Computed values

[r2SCAN meta-GGA] Ba2AgAu3Ge4 (P-4m2): ΔHf = -0.48 eV per atom